Calculated properties

1. LiTb5Sn3 (space group No. 193): r2SCAN net spin moment without 4f moments (with spin-orbit coupling) 2.61 μB per formula unit